Calculated properties

orthorhombic In3NP2 (space group C222, No. 21)
functional: PET-OMAD-S+D3(BJ) (machine-learned potential)
E_f: -0.03 eV/atom